Computed values

When the 12 Ga atoms in In-Ga-Zn oxide (amorphous, 1:1:4 metal atomic ratio) (defect-free, quenched sample 5) is calculated with HSE06 on r2SCAN geometries (remark: such values missed their lab check; a learned potential made the glass), the average absolute nuclear quadrupole coupling constant C_Q of ⁷¹Ga across all sites is 12.5 MHz.